Simulation summary

When the initial uptake of tricarbonyl(trimethylenemethane)ruthenium with no inhibitor on Si(100)-(2×1), with one H on each dimer atom versus amorphous SiO2 with 4.1 OH per nm² (precursor at 10 Pa) is calculated with transition-state theory on r²SCAN+rVV10 (no better than guessing on published processes) (remark: this method missed its lab check on sticking probabilities; first steps on ideal surfaces, not a film's selectivity; one patch of a glass that a learned potential made; the reference surface relaxed to a lower form; the slab has a lower form; this approach missed its lab check on selectivity; uptake on H-terminated Si is rough), the log10 of the uptake rate on H-terminated Si normalized to that on SiO₂ at 150 °C is -10.1.